Simulation summary

1. hydroxylated α-cristobalite SiO₂(101) (single silanols, 4.9 OH/nm²), band of the Si-O stretch of OH bonded to Si (mixed with the bend of OH bonded to Si; one mode per cell) at the reacting site after the step O-Hf(OMe)3* → O-HfH(OMe)2* + H2C=O (earlier: Hf(OMe)4 monomer binds at O-H and loses OMe as MeOH), slab model with a cell area of 1.6 nm²: DFT-PBEsol (remark: not checked against measurements; another conformer than in r2SCAN+rVV10; the product may have lower forms; rough, from few k-points) total in-plane IR intensity per cell (both components added) 130 km/mol